Nb2 O7 Sr3 [I4/mmm, no. 139], tantalum on the niobium site, 1 out of 4; r2SCAN+D3(BJ)-ATM; ΔE_sub: -0.28 eV
Ga2 Rh2 Sr1(010) slab [Fddd, no. 70], slab thickness = 10.5 Å; r2SCAN; specific surface energy: 1.47 J m⁻²
Cu2 Sc2 Zn1(100) slab [P4/mbm, no. 127], slab thickness = 7.0 Å; PBEsol; average DOS within approximately ±0.2 eV of the Fermi level: 0.851 states/eV per atom
Cu2 S3 Zr1 [P21/m, no. 11]; r2SCAN+D3(BJ); CBM effective mass: 0.77 m_0
Au4In3Sb3 [P3m1], (11-20) surface, 4.6 Å film; PBEsol; specific surface energy: 0.59 J m⁻²
Au3 Ba2 Ge1 [Pmm2, no. 25]; HSE06; E_f: -0.66 eV/atom
C4 Hf3 W1(010) slab [C2/m, no. 12], slab thickness = 4.8 Å; r2SCAN; average DOS within approximately ±0.2 eV of the Fermi level: 0.338 states/eV per atom
C5 Hf4 Mo1 [R-3m, no. 166], neutral hafnium-site vacancy (site 2 of 2), simulation box of 30 atoms; TM; average DOS within approximately ±0.4 eV of the Fermi level: 0.403 states/eV per atom
Ni7 Rh1 V8 [Imm2, no. 44]; PET-OMat-S (machine-learned potential); average volume per atom: 12.2 Å³/atom
Po1 Zr1(10-10) slab [P63/mmc, no. 194], slab thickness = 9.8 Å; PBEsol; specific surface energy: 0.76 J m⁻²
C4 N6 Ni1 [P42/mnm, no. 136], gallium on the carbon site, 1 out of 16; RS-DDH; theoretical largest energy gap near the Fermi level: 3.710 eV; theoretical energy of the lowest unoccupied state relative to the highest occupied state: 3.710 eV; total magnetization of the cell: 7 μB; maximum atom-resolved spin moment: 1.746 μB
I6 Mn1 Sb1 Tl1(11-20) slab [P312, no. 149], slab thickness = 11.3 Å; r2SCAN; maximum atom-resolved spin moment: 4.591 μB
SrCu [Pnma], Hf substituting for Sr (7-fold site), 1 in 16; r2SCAN; ΔE_sub: 1.37 eV
Bi1 Ga1 O3 [Pmc21, no. 26]; HSE06; a-axis length: 3.621 Å; b-axis length: 5.869 Å; lattice parameter c: 6.080 Å; ρ_calc: 8.395 g cm⁻³; average nearest-neighbor distance: 1.945 Å; minimum interatomic distance: 1.844 Å
Te4 Zr5 [I4/m, no. 87]; r2SCAN+SOC; average DOS within approximately ±0.4 eV of the Fermi level: 0.633 states/eV per atom
Ga5Al2P4As3 [R3m], Ge substituting for Al (next to 1 As and 3 P), 1 in 6; PBEsol (remark: doubtful); total magnetization of the cell: 0.250 μB; maximum atom-resolved spin moment: 0.038 μB
As3 In5 N1 Sb1(11-20) slab [R3m, no. 160], slab thickness = 8.4 Å; r2SCAN; EA: 4.41 eV
Ti3Te [Pm-3m], (111) surface, 9.4 Å film; r2SCAN; specific surface energy: 1.30 J m⁻²
C1 Si2 [I-4m2, no. 119]; r2SCAN; a-axis length: 3.301 Å; lattice parameter c: 14.36 Å; ρ_calc: 2.893 g cm⁻³; average nearest-neighbor distance: 1.996 Å; minimum interatomic distance: 1.940 Å
Al1 As2 Ga1(100) slab [Imm2, no. 44], slab thickness = 9.3 Å; mBEEF; IP: 5.04 eV
Cu1 In1 [P63/mmc, no. 194], cadmium on the indium site, 1 out of 12; HSE06 (remark: doubtful); average DOS within approximately ±0.4 eV of the Fermi level: 0.321 states/eV per atom
Mg6In2Ga [P-62m], (10-10) surface, 20.8 Å film; r2SCAN+SOC (remark: doubtful: it includes the strain energy of another functional's geometry); specific surface energy: 0.68 J m⁻²
Ge2 Se1 Sn2 Te3 [R3m, no. 160], bismuth on the germanium site (next to 3 Se and 3 Te), 1 out of 8; HSE06; theoretical largest energy gap near the Fermi level: 0.407 eV; theoretical energy of the lowest unoccupied state relative to the highest occupied state: 0.000 eV
MgNiSn2 [Cmmm], (100) surface, 4.6 Å film; r2SCAN+rVV10; average DOS within approximately ±0.2 eV of the Fermi level: 0.562 states/eV per atom
Heusler Co2MnGa, molybdenum on the cobalt site, 1 out of 16; r2SCAN (remark: doubtful); a-axis length: 5.721 Å; ⟨dNN⟩ (dopant site, 8-fold coordination): 2.555 Å; relative variation of the volume per atom: 2.302 %
NbRhCuIn [F-43m]; HISS; theoretical minimum direct band gap: 1.234 eV
NiAs-type PdTe(10-10) slab, slab thickness = 3.6 Å; HSE06; average DOS within approximately ±0.2 eV of the Fermi level: 0.386 states/eV per atom
Hf2PtGe2 [C2/m], (010) surface, 6.1 Å film; PBEsol; average DOS within approximately ±0.2 eV of the Fermi level: 0.761 states/eV per atom
Cs2CuMnCl6 [I4/mmm]; r2SCAN; a-axis length: 7.211 Å; lattice parameter c: 9.935 Å
Al4 Co1 Cu2 Rh1 [Cmm2, no. 35]; HSE12s; average DOS within approximately ±0.4 eV of the Fermi level: 0.089 states/eV per atom
Al2 C1 La1 Mn2 [P4/mmm, no. 123], neutral lanthanum-site vacancy, simulation box of 24 atoms; LAK (remark: doubtful); total magnetization of the cell: 18.43 μB
Br5 Cl1 Rb2 Zr1 [I4mm, no. 107]; MS1 (remark: doubtful); hole effective mass (harmonic mean over directions): 1.356 m_0